Task: estimate the rev-vdW-DF2 result for atomic nitrogen occupying a subsurface interstice of the stepped Mo(321) facet (least tightly bound of 3 adsorbed N per cell (5.4 per nm²), incorporated at its most favorable site up to 2.15 Å into the slab, with the others kept on the surface) (remark: this method missed its lab check on pure metals).
Answer: energy with respect to surface-adsorbed N 1.11 eV

Task: estimate the RPBE on rescaled rev-vdW-DF2 geometries result for an interstitial N atom in the subsurface layers of the Al/Ir-terminated IrAl(110) slab (3 N adatoms per cell (5.9 nm⁻²), the most weakly bound one moved to its preferred site between 2.15 and 4.3 Å deep while the rest remain adsorbed) (remark: the same calculation in rev-vdW-DF2 missed its lab check on pure metals; the layer reconstructs the surface, and other reconstructions may be lower; a whole plane shifted sideways, so it may depend on the slab's size; reference state: metastable, as a structure with two adatoms bonded lies lower).
Answer: energy with respect to surface-adsorbed N 2.35 eV

Q: What does BEEF-vdW on rescaled rev-vdW-DF2 geometries give for N at a subsurface interstitial site of Sc-terminated ScSi(010) (axes c < a < b, the most weakly bound atom of an adsorbed layer of 5.2 N atoms/nm² (3 per cell), with the others left on the surface, most stable site 2.15 to 4.3 Å deep) (remark: the same calculation in rev-vdW-DF2 missed its lab check on pure metals)?
A: The energy with respect to surface-adsorbed N is 0.01 eV.